According to r2SCAN, La5Pb3S in P63/mcm has a La 5d PDOS at E_F (states/eV/La atom) of 0.73, a La 4f PDOS at E_F (states/eV/La atom) of 0.050, a Pb 6s PDOS at E_F (states/eV/Pb atom) of 0.005, a Pb 6p PDOS at E_F (states/eV/Pb atom) of 0.087 and a S 3p PDOS at E_F (states/eV/S atom) of 0.026.
At the r2SCAN level, rhombohedral Sn2V3Ti3 in R32 shows a Ti 3d PDOS at E_F (states/eV/Ti atom) of 1.09, a V 3d PDOS at E_F (states/eV/V atom) of 0.91, a Sn 5s PDOS at E_F (states/eV/Sn atom) of 0.011 and a Sn 5p PDOS at E_F (states/eV/Sn atom) of 0.14.
According to r²SCAN+rVV10, monoclinic BiY4As2Se in P2/m has an Y 4d PDOS at E_F (states/eV/Y atom) of 0.39, a Bi 6s PDOS at E_F (states/eV/Bi atom) of 0.002, a Bi 6p PDOS at E_F (states/eV/Bi atom) of 0.098, an As 4s PDOS at E_F (states/eV/As atom) of 0.002, an As 4p PDOS at E_F (states/eV/As atom) of 0.057 and a Se 4p PDOS at E_F (states/eV/Se atom) of 0.053.
According to r2SCAN, Rh14IrCu in Amm2 has a Rh 4d PDOS at E_F (states/eV/Rh atom) of 1.40, an Ir 5d PDOS at E_F (states/eV/Ir atom) of 1.34 and a Cu 3d PDOS at E_F (states/eV/Cu atom) of 0.69.